crystal & system & theory & remark & pre-modification mean ICOHP of the back bonds to C that survive, at surface Si that becomes bonded to 1 added F [eV] & final-state average ICOHP of the unbroken back bonds to C of surface Si atoms having 1 added F neighbours [eV] \\
\hline
4H-SiC(0001), with one H on each top Si atom, after adsorbing 1.0 HF per nm² & 0.98 nm² cell & r²SCAN+rVV10 & a rebuilt layer, which a real surface needn't reach; from a provisional projection; on the hexagonally stacked one of this polytype's two terraces & -7.02 & -7.45 \\